Simulation summary

- TaWMo [Fmm2], (110) surface, 5.3 Å film: RPBE work function 3.6 eV
- BaSrSn2O4 [P2_1]: SevenNet-l3i5+D3(BJ) (machine-learned potential) transverse speed of sound in a polycrystal 1.910 km/s, elastic Debye temperature 239.2 K
- R8 Si, neutral vacancy (Vac_Si) (site 1 of 2), 32-atom simulation cell, with respect to the elemental phases: MS2 (remark: doubtful: it includes the strain energy of another functional's geometry) formation energy 3.5 eV
- C15 HfZn2, neutral oxygen interstitial (O_i), Zn-rich limit, 24-atom supercell: LDA (remark: doubtful: it includes the strain energy of another functional's geometry) formation energy -4.1 eV
- CdGeBr6 [R3], freestanding sheet, 3 layers thick: r2SCAN+D3(BJ) calculated band gap 1.8 eV
- (11-20) ScCoTeSe surface [P3m1], 7.4 Å slab: BLYP work function 4.1 eV
- MoReS4, neutral rhenium vacancy defect (Vac_Re) in a sheet, calculated in a cell of 36 atoms: LDA density of states within about 0.4 eV of the Fermi level 0.185 states/eV per atom
- NbW2 [I4/mmm], neutral W vacancy, 27-atom cell: vdW-DF2 density of states within about 0.4 eV of the Fermi level 0.604 states/eV per atom